A palladium dopant on a hafnium site (PdHf) in baddeleyite-type hafnium oxide (total spin moment of 1 μB in the -1 charge state and 0 μB in the -2 charge state, with a metastable structure in the -1 charge state) was studied in r2SCAN (remark: a lower electronic state was found; such energies were too low in their lab check), where its vertical emission energy for radiative electron capture at charge state -1 equals 1.44 eV and its vertical photoionization energy for electron emission from charge state -2 equals 4.01 eV.